Simulation summary

rev-vdW-DF2 gives CCC(C)O on Mo(321) a Bader charge on the adsorbate (net) of -2.71 e, a ΔWF on adsorption, 1.11 nm² per adsorbate of 0.26 eV and a highest harmonic vibrational frequency of the adsorbate of 1216 cm^-1.
rev-vdW-DF2 predicts that RuCp2 adsorbed on Ru(0001) precovered with 7.5 NH per nm² (1.59 nm² cell) has a Bader charge on the adsorbate (net) of -0.01 e, a change in surface work function after adsorption of -0.15 eV and a highest harmonic vibrational frequency of the adsorbate of 3146 cm^-1.
rev-vdW-DF2 predicts that TiCl2 adsorbed on Si-terminated C49-TiSi2(021) (axes a < c < b) has a Bader charge on the adsorbate (net) of 0.22 e, a ΔWF on adsorption, 1.36 nm² per adsorbate of 0.23 eV and a highest harmonic vibrational frequency of the adsorbate of 401 cm^-1.
rev-vdW-DF2 gives RuF adsorbed on Al-terminated RuAl(100) (remark: some starts fell apart, so it may be short-lived) a Bader charge on the adsorbate (net) of -2.23 e, a ΔWF on adsorption, 1.07 nm² per adsorbate of 1.43 eV and a highest harmonic vibrational frequency of the adsorbate of 575 cm^-1.
rev-vdW-DF2 gives CCCC* on Si-terminated t-MoSi$_{2}$(112) a Bader charge on the adsorbate (net) of -4.23 e, a ΔWF on adsorption, 1.24 nm² per adsorbate of 0.05 eV and a highest harmonic vibrational frequency of the adsorbate of 1176 cm^-1.
rev-vdW-DF2 gives SiF$_{2}$N(CH$_{3}$)$_{2}$ adsorbate on IrSi(011) with Si termination, indexed with axes b < a < c a Bader charge on the adsorbate (net) of 0.20 e, a ΔWF on adsorption, 1.57 nm² per adsorbate of -0.43 eV and a highest harmonic vibrational frequency of the adsorbate of 3031 cm^-1.
rev-vdW-DF2 predicts that SiICH2CHCH2 adsorbed on Si-terminated PtSi(011) (axes b < a < c) has a Bader charge on the adsorbate (net) of -0.80 e, a ΔWF on adsorption, 1.58 nm² per adsorbate of -0.27 eV and a highest harmonic vibrational frequency of the adsorbate of 2992 cm^-1.
rev-vdW-DF2 gives SiH$_{2}$I(ads) on TiSi(210) (Si-term., b < c < a) (remark: some starts fell apart, so it may be short-lived) a Bader charge on the adsorbate (net) of -0.62 e, a ΔWF on adsorption, 0.97 nm² per adsorbate of 0.21 eV and a highest harmonic vibrational frequency of the adsorbate of 2083 cm^-1.
r²SCAN+rVV10 gives SiMe3(NMe2) adsorbed on fluorinated rutile TiO2(110), with 5.2 terminal F and 5.2 bridging F per nm² (molecularly adsorbed at 0.87 per nm²) (remark: the gap nearly closes, so it's sensitive to the cell and method; the surface is metastable, as it has a lower form) a Bader charge on the adsorbate (net, positive for electron loss) of 0.64 e, a change in vacuum level on adsorption of -1.99 eV and an absolute net spin population of the adsorbate from Hirshfeld analysis of 0.63 μB.
rev-vdW-DF2 predicts that the adsorbate cyclo[CH(SiCl)CHCHCHCH] on a NiSi(111) slab with Ni and Si both in the terminating layer has a Bader charge on the adsorbate (net) of -1.72 e, a ΔWF on adsorption, 1.16 nm² per adsorbate of -0.31 eV and a highest harmonic vibrational frequency of the adsorbate of 3008 cm^-1.
r²SCAN+rVV10 predicts that B(OEt)3 adsorbed on hydroxylated α-Al2O3(0001), with 15.3 bridging OH per nm² (molecularly adsorbed at 0.73 per nm²) has a Bader charge on the adsorbate (net, positive for electron loss) of 0.00 e and a change in vacuum level on adsorption of -0.11 eV.
r²SCAN+rVV10 gives EtSH adsorbed on α-quartz SiO2(0001) with 9.7 geminal silanols per nm² (molecularly adsorbed at 0.70 per nm²) a Bader charge on the adsorbate (net, positive for electron loss) of 0.07 e and a change in vacuum level on adsorption of -0.47 eV.
rev-vdW-DF2 gives CCHC on Al-terminated Al$_{3}$Ta(110) a Bader charge on the adsorbate (net) of -3.17 e, a ΔWF on adsorption, 1.4 nm² per adsorbate of 0.09 eV and a highest harmonic vibrational frequency of the adsorbate of 2930 cm^-1.
r²SCAN+rVV10 gives ClF$_{3}$ adsorbate on a bare β-Ga$_{2}$O$_{3}$(010) slab (molecularly adsorbed at 0.73 per nm²) (remark: the surface is metastable, as it has a lower form; at best metastable, as a reacted form is lower in r2SCAN+rVV10) a Bader charge on the adsorbate (net, positive for electron loss) of -0.21 e and a change in vacuum level on adsorption of 0.03 eV.
r²SCAN+rVV10 gives adsorbed CO on a bare monoclinic HfO$_{2}$ (001) surface (molecularly adsorbed at 0.95 per nm²) (remark: the surface is metastable, as it has a lower form; a bond of the surface opens) a Bader charge on the adsorbate (net, positive for electron loss) of -0.09 e and a change in vacuum level on adsorption of 0.22 eV.
r²SCAN+rVV10 gives atomic Br adsorbed on bare Rh(111) (coverage 1.01 per nm²) a Bader charge on the adsorbate (net, positive for electron loss) of -0.28 e, a Φ(with adsorbate) − Φ(without adsorbate) of -0.13 eV and an absolute net spin population of the adsorbate from Hirshfeld analysis of 0.00 μB.
rev-vdW-DF2 predicts that adsorbed AlH(N(CH$_{3}$)$_{3}$) on Ni(111) (remark: some starts fell apart, so it may be short-lived) has a Bader charge on the adsorbate (net) of 1.38 e, a ΔWF on adsorption, 0.85 nm² per adsorbate of -2.71 eV and a highest harmonic vibrational frequency of the adsorbate of 3038 cm^-1.
r²SCAN+rVV10 gives C$_{2}$H$_{6}$ adsorbed on the (0001) face of β-Si$_{3}$N$_{4}$ carrying 6.0 × 10¹⁴ cm⁻² NH$_{2}$ and 6.0 × 10¹⁴ cm⁻² NH (molecularly adsorbed at 0.67 per nm²) a Bader charge on the adsorbate (net, positive for electron loss) of -0.01 e and a change in vacuum level on adsorption of 0.06 eV.
rev-vdW-DF2 gives CH$_{3}$C(O)$_{2}$CHC(CH$_{3}$)O on Ir(111) a Bader charge on the adsorbate (net) of -0.95 e, a ΔWF on adsorption, 1.03 nm² per adsorbate of -1.02 eV and a highest harmonic vibrational frequency of the adsorbate of 3062 cm^-1.
r²SCAN+rVV10 gives Ti(OMe)4 adsorbed on bare Ge(100), with buckled dimers (p(2×2)) (molecularly adsorbed at 0.78 per nm²) a Bader charge on the adsorbate (net, positive for electron loss) of -0.10 e and a change in vacuum level on adsorption of -0.94 eV.
rev-vdW-DF2 gives CH$_{3}$C(CH$_{3}$)N on Si-terminated CoSi$_{2}$(111) a Bader charge on the adsorbate (net) of -0.69 e, a ΔWF on adsorption, 1.12 nm² per adsorbate of -1.00 eV and a highest harmonic vibrational frequency of the adsorbate of 3032 cm^-1.
r²SCAN+rVV10 gives Hf(NEtMe)4 adsorbed on a free monolayer of WSe2 (coverage 0.66 per nm², intact) a Bader charge on the adsorbate (net, positive for electron loss) of -0.01 e and a change in vacuum level on adsorption of -0.17 eV.
rev-vdW-DF2 predicts that C$_{2}$H$_{4}$ on nitrogen-covered, Al-terminated θ-CuAl$_{2}$(001) (N coverage 10.9 nm⁻²) (A = 1.46 nm²) (remark: the surface itself rearranges; may include a further rebuilding of the surface) has a Bader charge on the adsorbate (net) of -1.41 e, a change in surface work function after adsorption of 0.38 eV and a highest harmonic vibrational frequency of the adsorbate of 2947 cm^-1.
r²SCAN+rVV10 predicts that XeF2 adsorbed on Si0.5Ge0.5(100)-(2×1), with one Cl on each dimer atom (coverage 0.82 per nm², intact) (remark: one random arrangement of the alloy; at best metastable, as a reacted form is lower in r2SCAN+rVV10) has a Bader charge on the adsorbate (net, positive for electron loss) of -0.03 e and a change in vacuum level on adsorption of -0.10 eV.
r²SCAN+rVV10 predicts that atomic F adsorbed on fluorinated bixbyite In2O3(111), with 3.4 bridging F per nm² (coverage of 0.56 × 10¹⁴ cm⁻²) (remark: a self-trapped state could be lower; the gap nearly closes, so it's sensitive to the cell and method) has a Bader charge on the adsorbate (net, positive for electron loss) of -0.79 e, a change in vacuum level on adsorption of 0.12 eV and an absolute net spin population of the adsorbate from Hirshfeld analysis of 0.00 μB.
rev-vdW-DF2 predicts that SiF$_{2}$CH$_{3}$* on Si-terminated t-WSi$_{2}$(112) has a Bader charge on the adsorbate (net) of -0.04 e, a ΔWF on adsorption, 1.24 nm² per adsorbate of 0.11 eV and a highest harmonic vibrational frequency of the adsorbate of 3030 cm^-1.
r²SCAN+rVV10 gives pyrrole adsorbed on TiN(111), with a full layer of O in the places of the next N (molecularly adsorbed at 1.08 per nm²) (remark: an idealized termination; a bond of the surface opens) a Bader charge on the adsorbate (net, positive for electron loss) of 0.19 e and a Φ(with adsorbate) − Φ(without adsorbate) of -2.16 eV.
r²SCAN+rVV10 predicts that HBr on the unhydroxylated clean wz-ZnO(10-10) surface (molecularly adsorbed at 0.75 per nm²) (remark: at best metastable, as a reacted form is lower in r2SCAN+rVV10) has a Bader charge on the adsorbate (net, positive for electron loss) of 0.07 e and a change in vacuum level on adsorption of -0.43 eV.
rev-vdW-DF2 predicts that Mo(NH$_{2}$)(HF)F$_{5}$ on Mo/N-terminated β-Mo$_{2}$N(001) (remark: some starts fell apart, so it may be short-lived) has a Bader charge on the adsorbate (net) of -1.40 e, a ΔWF on adsorption, 1.08 nm² per adsorbate of 0.79 eV and a highest harmonic vibrational frequency of the adsorbate of 3410 cm^-1.
rev-vdW-DF2 gives PF$_{2}$ on Si-terminated NiSi$_{2}$(111) a Bader charge on the adsorbate (net) of -0.33 e, a ΔWF on adsorption, 1.15 nm² per adsorbate of 0.26 eV and a highest harmonic vibrational frequency of the adsorbate of 748 cm^-1.
rev-vdW-DF2 predicts that NH on the mixed aluminum/iridium-terminated IrAl (110) surface has a Bader charge on the adsorbate (net) of -1.26 e, a ΔWF on adsorption, 1.02 nm² per adsorbate of -0.33 eV and a highest harmonic vibrational frequency of the adsorbate of 3390 cm^-1.
r²SCAN+rVV10 predicts that F adatom on clean Ag(111) (coverage of 0.87 × 10¹⁴ cm⁻²) has a Bader charge on the adsorbate (net, positive for electron loss) of -0.72 e, a Φ(with adsorbate) − Φ(without adsorbate) of 0.27 eV and an absolute net spin population of the adsorbate from Hirshfeld analysis of 0.00 μB.